Crystal, Symmetry, System, Functional, Result
AgCu7, "Cmmm, No. 65", -, DFT (r2SCAN), lattice constant a 5.210 Å; lattice constant b 10.35 Å; lattice constant c 3.620 Å
NbTi3O8, "C2/m, No. 12", "In_{Ti} (site 1 of 2), 1 in 12", DFT (r2SCAN), lattice constant a 9.351 Å; lattice constant b 6.008 Å; lattice constant c 4.668 Å; mean distance from the doped site to its 6 nearest neighbours 2.133 Å; change in volume per atom 1.309 %
V4In2CN, P-3m1, -, DFT-PBEsol, lattice constant a 2.987 Å; lattice constant c 13.32 Å; density 7.410 g/cm³; mean distance to the nearest neighbour 2.224 Å; shortest distance between two atoms 1.994 Å
ordered InSe0.5S0.5, "P-6m2, No. 187", -, rev-vdW-DF2, lattice constant a 3.973 Å; lattice constant c 16.61 Å
Cu5Si2S7, "P1, No. 1", "Zn_{Si}, 1 in 4", DFT (r2SCAN), lattice constant a 5.277 Å; lattice constant b 6.360 Å; lattice constant c 8.152 Å; mean distance from the doped site to its 4 nearest neighbours 2.305 Å; change in volume per atom 0.906 %
ordered LaP0.75Sb0.25, "Pmmm, No. 47", "C_{P} (site 2 of 2), 1 in 12", DFT (r2SCAN), lattice constant a 4.341 Å; lattice constant b 6.183 Å; lattice constant c 8.778 Å; mean distance from the doped site to its 6 nearest neighbours 2.994 Å; change in volume per atom -0.955 %
corundum-type dititanium trioxide, -, "Ge_{Ti}, 1 in 16", DFT (r2SCAN), lattice constant a 5.120 Å; lattice constant c 13.80 Å; mean distance from the doped site to its 6 nearest neighbours 2.197 Å; change in volume per atom 1.257 %
Ti2C, I41/amd, "N substituting for C, 1 in 8", DFT (r2SCAN), lattice constant a 6.083 Å; lattice constant c 8.591 Å; mean distance from the doped site to its 6 nearest neighbours 2.080 Å; change in volume per atom -0.721 %
Heusler MnPd2Sn, -, "Ga_{Sn}, 1 in 8", DFT (r2SCAN), lattice constant a 6.363 Å; mean distance from the doped site to its 8 nearest neighbours 2.665 Å; change in volume per atom -1.306 %
CaCo4P2, P42/mnm, -, DFT (r2SCAN), lattice constant a 7.031 Å; lattice constant c 3.471 Å
WMo2C3, P-62m, -, DFT (r2SCAN), lattice constant a 5.042 Å; lattice constant c 2.825 Å
Y3Co3In, "Cmcm, No. 63", "Ga_{In}, 1 in 6", DFT (r2SCAN), lattice constant a 4.301 Å; lattice constant b 10.11 Å; lattice constant c 13.01 Å; mean distance from the doped site to its 4 nearest neighbours 2.451 Å; change in volume per atom -0.667 %
In2AlPAs2, P3m1, -, DFT (r2SCAN), lattice constant a 4.163 Å; lattice constant c 20.50 Å
La2Cu3Ga6, P31m, -, DFT (r2SCAN), lattice constant a 7.626 Å; lattice constant c 4.141 Å
RbScHgF6, "P312, No. 149", "O_{F}, 5.56% O", hybrid DFT (HSE06), lattice constant a 5.920 Å; lattice constant c 5.854 Å; change in volume per atom 0.795 %
Ta2WN3, P31m, -, DFT (r2SCAN), lattice constant a 5.187 Å; lattice constant c 2.900 Å
BaNi2Ge, "P63/mmc, No. 194", "Si_{Ge}, 1 in 8", DFT (r2SCAN), lattice constant a 4.122 Å; lattice constant c 11.10 Å; mean distance from the doped site to its 6 nearest neighbours 2.365 Å; change in volume per atom -0.463 %
ScPtNiGa, "P63mc, No. 186", -, DFT (r2SCAN), lattice constant a 4.176 Å; lattice constant c 8.313 Å; density 9.744 g/cm³; mean distance to the nearest neighbour 2.570 Å; shortest distance between two atoms 2.488 Å
AgCu3Al6, "P3m1, No. 156", "Si_{Al} (site 2 of 6), 1 in 18", DFT (r2SCAN), lattice constant a 4.145 Å; lattice constant c 10.32 Å; mean distance from the doped site to its 8 nearest neighbours 2.676 Å; change in volume per atom 0.297 %
Cu3AsS4, "P-43m, No. 215", "Si_{As}, 1 in 4", DFT (r2SCAN), lattice constant a 5.234 Å; mean distance from the doped site to its 4 nearest neighbours 2.162 Å; change in volume per atom -1.268 %
Hf2Zr2C, C2/m, -, DFT-PBEsol, lattice constant a 5.569 Å; lattice constant b 3.214 Å; lattice constant c 10.37 Å; density 9.869 g/cm³; mean distance to the nearest neighbour 2.598 Å; mean distance from C to its 6 nearest neighbours 2.255 Å
Co3Al3Si, R-3m, "As substituting for Si, 1 in 4", DFT-PBEsol, lattice constant a 7.829 Å; lattice constant c 4.912 Å; mean distance from the doped site to its 6 nearest neighbours 2.422 Å; change in volume per atom 0.766 %
ordered K0.5Na0.5MgBi, "P4mm, No. 99", "Ge_{Bi} (site 1 of 2), 1 in 8", DFT (r2SCAN), lattice constant a 4.754 Å; lattice constant c 8.204 Å; mean distance from the doped site to its 4 nearest neighbours 2.780 Å; change in volume per atom -2.047 %
In2GaBAs4, "Pm, No. 6", -, DFT (r2SCAN), lattice constant a 7.016 Å; lattice constant b 3.989 Å; lattice constant c 13.31 Å